Simulation summary

At the r2SCAN, from the Fermi surface level, PdP in P63/mmc shows a ⟨ħω_p⟩ of 6.35 eV.

At the r2SCAN+rVV10, from the Fermi surface level, Cu2SeS in P-4m2 shows a ⟨ħω_p⟩ of 5.23 eV.